According to r2SCAN, a Zn atom (bonded to 4 O; 2.51 Å from the defect) at interstitial H (charge +1; as a hydroxyl; nearest metals Ga at 2.5 Å, Zn at 2.5 Å, Zn at 2.7 Å, Ga at 2.8 Å and Ga at 3.0 Å) in amorphous-phase InGaZnO4 (remark: such values missed their lab check; a learned potential made the glass; includes a lasting rearrangement of the glass; the sign means little, as η is near 1) has a C_Q(⁶⁷Zn) of -15.2 MHz and a quadrupolar asymmetry of 0.96.